Crystal & Symmetry & System & Theory & Remark & Result \\
\hline
SnSi2C3 & P3m1 & - & GGA-PBEsol & - & minimum optical phonon frequency ω$_{min}$ at the Γ point (imaginary modes negative) 131.2 1/cm; average ε$_{∞}$ 7.894 \\
lithium aluminum diselenide (LiAlSe2) & #160 & - & PET-OMat-S (machine-learned potential) & - & minimum optical phonon frequency ω$_{min}$ at the Γ point (imaginary modes negative) 59.28 1/cm \\
layered LiNbO$_{2}$ & - & -1% biaxial strain parallel to (0001) & GGA-PBE & - & minimum optical phonon frequency ω$_{min}$ at the Γ point (imaginary modes negative) 67.25 1/cm; average ε$_{∞}$ 8.500 \\
W2MoSi6 & C222 & +2% biaxial strain in the (001) plane & GGA-PBEsol & - & minimum optical phonon frequency ω$_{min}$ at the Γ point (imaginary modes negative) 151.2 1/cm \\
MnSiY & P4/nmm & - & GGA-PBEsol & - & minimum optical phonon frequency ω$_{min}$ at the Γ point (imaginary modes negative) 129.7 1/cm \\
rock salt LaP & Fm$\bar{3}$m & +1.2% biaxial strain parallel to (001) & GGA-PBE & - & minimum optical phonon frequency ω$_{min}$ at the Γ point (imaginary modes negative) 133.2 1/cm \\
PtNiSi & F-43m & - & LDA & - & minimum optical phonon frequency ω$_{min}$ at the Γ point (imaginary modes negative) 195.8 1/cm \\
BaO$_{6}$PbZr$_{2}$ & Pmm2 & - & MACE-MPA-0 (machine-learned potential) & - & minimum optical phonon frequency ω$_{min}$ at the Γ point (imaginary modes negative) 41.01 1/cm \\
AgAl & P$\bar{6}$m2 & +2.4% biaxial strain parallel to (0001) & EAM (force field) & doubtful: it relaxed to a cell whose proportions differ from the given one's by over 8% & minimum optical phonon frequency ω$_{min}$ at the Γ point (imaginary modes negative) 76.14 1/cm \\
Bi3Sb & Pm & - & LDA & - & minimum optical phonon frequency ω$_{min}$ at the Γ point (imaginary modes negative) 29.59 1/cm \\
InO$_{3}$Sc & P6$_{3}$/mmc & - & MACE-MPA-0 (machine-learned potential) & - & minimum optical phonon frequency ω$_{min}$ at the Γ point (imaginary modes negative) 67.31 1/cm \\
CdPbSe$_{2}$ & R3m & - & GGA-PBE & - & minimum optical phonon frequency ω$_{min}$ at the Γ point (imaginary modes negative) 16.56 1/cm \\
B2 AlNi & - & +1% biaxial strain parallel to (001) & GGA-PBE & - & minimum optical phonon frequency ω$_{min}$ at the Γ point (imaginary modes negative) 285.5 1/cm \\
cotunnite-type H$_{2}$Sr & - & - & GGA-PBEsol & - & minimum optical phonon frequency ω$_{min}$ at the Γ point (imaginary modes negative) 80.60 1/cm; average ε$_{∞}$ 4.321 \\
AlB$_{3}$N$_{4}$ & Imm2 & - & PBE+D3(BJ) & - & minimum optical phonon frequency ω$_{min}$ at the Γ point (imaginary modes negative) -213.7 1/cm \\
Pb2SeTe & P4/mmm & +1.5% uniaxial strain along [110], other dimensions held & GFN1-xTB (tight binding) & - & minimum optical phonon frequency ω$_{min}$ at the Γ point (imaginary modes negative) -100.2 1/cm \\
Sn2Si3Ge5 & R3m & - & PET-OMAD-S (machine-learned potential) & - & minimum optical phonon frequency ω$_{min}$ at the Γ point (imaginary modes negative) 32.95 1/cm \\
BIn$_{2}$N$_{4}$Sc & P3m1 & - & r²SCAN & - & minimum optical phonon frequency ω$_{min}$ at the Γ point (imaginary modes negative) -362.2 1/cm \\
Nb$_{3}$O$_{8}$V & P2/m & - & SevenNet-0 (machine-learned potential) & - & minimum optical phonon frequency ω$_{min}$ at the Γ point (imaginary modes negative) 56.43 1/cm \\
Sn2ZrTiO6 & P4mm & - & MACE-MPA-0 (machine-learned potential) & - & minimum optical phonon frequency ω$_{min}$ at the Γ point (imaginary modes negative) -38.77 1/cm \\
spinel In$_{2}$MnO$_{4}$ & - & - & PET-OMat-S (machine-learned potential) & - & minimum optical phonon frequency ω$_{min}$ at the Γ point (imaginary modes negative) 79.52 1/cm \\
TiSiC2 & P-4m2 & - & SevenNet-0 (machine-learned potential) & - & minimum optical phonon frequency ω$_{min}$ at the Γ point (imaginary modes negative) 252.7 1/cm \\
Cd2AsCl & R3m & +2.4% biaxial strain in the (0001) plane, other dimensions held & WC & - & minimum optical phonon frequency ω$_{min}$ at the Γ point (imaginary modes negative) 18.59 1/cm \\
CO$_{8}$Sn$_{3}$ & C2 & - & GGA-PBEsol & - & minimum optical phonon frequency ω$_{min}$ at the Γ point (imaginary modes negative) 62.83 1/cm \\